DFT results

r2SCAN+rVV10 run on a-SiO₂ with a surface OH coverage of 4.1 per nm², reaction O-H* + RuO4 → O-RuO3(OH)* at a full inhibitor layer of 2,2,6,6-tetramethyl-3,5-heptanedione (enol) (bound by Hthd + OH* → C11H19O2* + H2O; 1.4 per nm²), less one molecule per cell,, lateral cell area: 1.45 nm² (remark: one patch of a glass that a learned potential made; the slab has a lower form) finished: reacting H-O distance at the transition state (shortest of 4) = 1.07 Å, reacting H-O distance at the transition state (longest of 4) = 1.38 Å, reacting Ru-O distance at the transition state = 2.20 Å